Calculated properties

the reaction Ru(acac)2(CO)2* → Ru(acac)2(CO)* + CO* on Ru(0001) precovered with 5.0 O per nm², 1.59 nm² cell, acac: acetylacetonate by harmonic transition-state theory on r2SCAN+rVV10//rev-vdW-DF2 (remark: the same calculation in rev-vdW-DF2 missed its lab check on clean surfaces' barriers; any barrier to entering the layer is left out; may be too fast, as any rise to the separated fragments isn't counted) => log10 γ (reaction probability per gas-phase collision with the surface, no blocking by the layer, 300 °C) 0.0
the reaction HCOOH* → CHOH* + O* on Mo(321) precovered with 1.2 C6H6 per nm², 1.67 nm² cell by harmonic transition-state theory on rev-vdW-DF2 (remark: this method missed its lab check on clean surfaces' barriers; any barrier to entering the layer is left out) => log10 γ (reaction probability per gas-phase collision with the surface, no blocking by the layer, 300 °C) 0.0